Computed values

At the vdW-DF3-opt2 level, gold monosulfide (AuS) (P21/c) shows a volume of 20.4 Å³/atom.
At the MACE-MPA-0 (machine-learned potential) level, YHfPt6 (Cmmm) (Cmmm atomic arrangement) shows a volume of 17.0 Å³/atom.
At the HSE06 level, Mg4IrPdIn2 (P-6m2) shows a lowest optical phonon at the zone centre (negative if imaginary) of 59.61 cm⁻¹.
According to WC, ScBi (Pm-3m) has a density of states within about 0.2 eV of the Fermi level of 1.465 states/eV per atom.
According to r²SCAN, MgPd2Ag (P4/mmm) has a volume of 15.8 Å³/atom.
At the PBEsol level, LiVPtZn (F-43m) (lattice parameters set to LiNbPtZn values) shows a shear modulus (Hill average) of 55.73 GPa, a Young's modulus (Hill average) of 141.7 GPa, an elastic constant C11 of 139.2 GPa, an elastic constant C12 of 85.01 GPa, an elastic constant C44 of 89.95 GPa and a Poisson's ratio (Hill average) of 0.271.
At the N12 level, C7H7NO3S (P-1) (remark: doubtful) shows a hole mass (harmonic mean over directions) of 4.681 m_e.
According to PBEsol, Ti3SiB (Cmcm) has an elastic Debye temperature of 464.9 K.
According to HSE06, Ti2Cu3 (I4/mmm) (shear strain of +2.25% between the [001] and [100] directions) has a density of states within about 0.2 eV of the Fermi level of 0.406 states/eV per atom, a spin polarisation near the Fermi level of -13.54 % and a largest spin moment on one atom of 0.614 μB.
At the PBEsol level, Tl3AsS3 (R3m) (+1.6% equibiaxial strain in (0001), other strain components zero) (remark: doubtful) shows a mean electronic relative permittivity of 10.58 and a long-wavelength refractive index (mean over directions) of 3.252.
According to r2SCAN50, KBa2O6Br (R-3) has an onset of strong absorption (10 per μm) of 8.457 eV, a reflectance at 589 nm of 6.728 %, a refractive index at 589 nm of 1.700, an extinction coefficient at 589 nm of 0.000, a refractive index at 193 nm of 1.818 and an extinction coefficient at 193 nm of 0.000.
At the HSE06 level, Cd3SeTe2 (P-3m1) shows a calculated band gap of 0.00 eV.